Simulation summary

According to DFT-LDA, ScGaN2 [R-3m] has a hole mass (harmonic mean over directions) of 0.648 m_e.